Compound  Symmetry  Case  Theory  Remark  Result
Ba1 Cr1 Cu1 Te3(010) surface  P2_1/m, #11  film thickness 8.4 Å  r²SCAN  -  average distance from each atom to its closest neighbor 2.720 Å; vertical distance between the film's topmost and bottommost nuclei 7.223 Å; smallest interatomic separation 2.503 Å
Co1 Ru2(11-20) surface  P-6m2, #187  film thickness 4.0 Å  r²SCAN  -  average distance from each atom to its closest neighbor 2.452 Å; vertical distance between the film's topmost and bottommost nuclei 2.494 Å; smallest interatomic separation 2.326 Å
Fe1 Mn1(11-20) surface  R-3m, #166  film thickness 6.1 Å  GGA-PBEsol  doubtful  average distance from each atom to its closest neighbor 2.408 Å; vertical distance between the film's topmost and bottommost nuclei 4.919 Å; smallest interatomic separation 2.395 Å
Rh4Ni5  -  (100) film, about 8 Å thick ({110} on the underlying cubic axes), with Co for the outermost Ni  GGA-PBEsol  -  average distance from each atom to its closest neighbor 2.452 Å; distance between the outermost atomic planes 6.351 Å; nearest-neighbour distance from a substitution site to the rest of the slab 2.339 Å
Ge1 Pt2 Si1(100) surface  Pmc2_1, #26  film thickness 9.1 Å  r²SCAN  -  average distance from each atom to its closest neighbor 2.408 Å; vertical distance between the film's topmost and bottommost nuclei 7.636 Å; smallest interatomic separation 2.339 Å
Ag2 Pd5(001) surface  C2/c, #15  film thickness 3.6 Å  r²SCAN  -  average distance from each atom to its closest neighbor 2.657 Å; vertical distance between the film's topmost and bottommost nuclei 2.674 Å; smallest interatomic separation 2.628 Å
LaSF  P-6m2  (11-20) surface, 8.2 Å film  HSE06  -  average distance from each atom to its closest neighbor 2.510 Å; vertical distance between the film's topmost and bottommost nuclei 6.592 Å; smallest interatomic separation 2.282 Å
Al1 Ba1 Cu1 Si2(100) surface  I-4m2, #119  film thickness 6.5 Å  r²SCAN  -  average distance from each atom to its closest neighbor 2.655 Å; vertical distance between the film's topmost and bottommost nuclei 4.837 Å; smallest interatomic separation 2.439 Å
N2 Te1 U2(101) surface  I4/mmm, #139  film thickness 11.0 Å  GGA-PBEsol  -  average distance from each atom to its closest neighbor 2.369 Å; vertical distance between the film's topmost and bottommost nuclei 9.421 Å; smallest interatomic separation 2.088 Å
Ge2SbTe4  C2/m  (110) surface, 7.8 Å film  r²SCAN  -  average distance from each atom to its closest neighbor 2.754 Å; vertical distance between the film's topmost and bottommost nuclei 6.875 Å; smallest interatomic separation 2.634 Å
Cs2 F6 Pb1(11-20) surface  P-3m1, #164  film thickness 9.6 Å  HSE06  -  average distance from each atom to its closest neighbor 2.273 Å; vertical distance between the film's topmost and bottommost nuclei 9.237 Å; smallest interatomic separation 2.027 Å
Co4 Ge6 Zr1(001) surface  I-42m, #121  film thickness 8.5 Å  r²SCAN  -  average distance from each atom to its closest neighbor 2.345 Å; vertical distance between the film's topmost and bottommost nuclei 8.070 Å; smallest interatomic separation 2.264 Å
HgZnTe2  I-42d  (110) surface, 11.1 Å film  HSE06  -  average distance from each atom to its closest neighbor 2.671 Å; vertical distance between the film's topmost and bottommost nuclei 9.564 Å; smallest interatomic separation 2.593 Å
Ga2 In1 P2 Sb1(010) surface  Imm2, #44  film thickness 8.2 Å  r²SCAN  -  average distance from each atom to its closest neighbor 2.448 Å; vertical distance between the film's topmost and bottommost nuclei 6.819 Å; smallest interatomic separation 2.337 Å
Ga2 Mg6 Mn1(10-10) surface  P-62m, #189  film thickness 6.9 Å  r²SCAN  not the ground state  average distance from each atom to its closest neighbor 2.868 Å; vertical distance between the film's topmost and bottommost nuclei 5.109 Å; smallest interatomic separation 2.826 Å
Nb1 Ti1 V1(110) surface  P4/nmm, #129  film thickness 6.7 Å  r²SCAN  -  average distance from each atom to its closest neighbor 2.571 Å; vertical distance between the film's topmost and bottommost nuclei 4.579 Å; smallest interatomic separation 2.390 Å